Calculated properties

a single Cu adatom on one layer of pseudomorphic W on Ru(0001) by transition-state theory on r²SCAN+rVV10 (remark: not checked against measurements; the added element's arrangement is assumed) -> k_hop per path along the easiest direction (T = 25 °C) 6.1e+10 s⁻¹
one adsorbed Co atom on a (100)-oriented Cu substrate compressed by 1.5% along both in-plane directions by transition-state theory on RPBE with r²SCAN+rVV10's prefactor (remark: not checked against measurements) -> k_hop per path along the easiest direction (T = 25 °C) 3100 s⁻¹, k_hop per path along the easiest direction (T = 100 °C) 210000 s⁻¹, k_hop per path along the easiest direction (T = 250 °C) 2.5e+07 s⁻¹, k_hop per path along the easiest direction (T = 400 °C) 3.5e+08 s⁻¹
a single N adatom on Mo(110) by transition-state theory on RPBE with r²SCAN+rVV10's prefactor (remark: the same calculation in r2SCAN+rVV10 missed its lab check on barriers) -> k_hop per path along the easiest direction (T = 25 °C) 20 s⁻¹, k_hop per path along the easiest direction (T = 100 °C) 4100 s⁻¹, k_hop per path along the easiest direction (T = 250 °C) 1.8e+06 s⁻¹, k_hop per path along the easiest direction (T = 400 °C) 5.1e+07 s⁻¹
a single Ru adatom on W(110), with half a layer of O in threefold hollows (2×1) by transition-state theory on RPBE with r²SCAN+rVV10's prefactor (remark: the same calculation in r2SCAN+rVV10 missed its lab check on barriers; the search for paths was incomplete; the adatom is metastable, as it's lower once it enters or rearranges the surface) -> k_hop per path along the easiest direction (T = 25 °C) 3.2e-05 s⁻¹, k_hop per path along the easiest direction (T = 100 °C) 0.089 s⁻¹, k_hop per path along the easiest direction (T = 250 °C) 750 s⁻¹, k_hop per path along the easiest direction (T = 400 °C) 110000 s⁻¹
isolated Ni_ad on pseudomorphic Ni_2ML/Co(0001) by transition-state theory on r²SCAN+rVV10 with RPBE's prefactor (remark: not checked against measurements; the added element's arrangement is assumed) -> k_hop per path along the easiest direction (T = 25 °C) 3.8e+10 s⁻¹, k_hop per path along the easiest direction (T = 100 °C) 8.6e+10 s⁻¹